Crystal  Symmetry  Case  Theory  Lattice constant a [Å]  Lattice constant c [Å]  Mean distance from the doped site to its 3 nearest neighbours [Å]  Change in volume per atom [%]
trigonal ordered Hf0.75Ti0.25S0.5Se1.5  #156  Bi_Se defect (site 4 of 6), 1 in 18  r2SCAN+D3(BJ)  3.666  24.55  2.998  0.460